Calculated properties

[LDA] alpha-Ti (space group P6₃/mmc): DOS near EF (about ±0.2 eV) = 1.043 states/eV per atom